Task: estimate the r²SCAN+rVV10 result for YAlO3(100) [Pnma] on ZrO2(110) [Pca21].
Answer: work of separation 2.54 J/m^2, shortest nearest-neighbor distance across the interface 1.93 Å and interface dipole Δ 1.27 eV

Task: estimate the r²SCAN+rVV10 result for Ir(110) [Fm-3m] on Sr3Ti2O7(001) [I4/mmm], fit 2 (remark: this method failed a lab check: work of separation).
Answer: work of separation 1.90 J/m^2